Calculated properties

PBEsol run on tetragonal RhCu in #99 finished: calculated Eg = 0.00 eV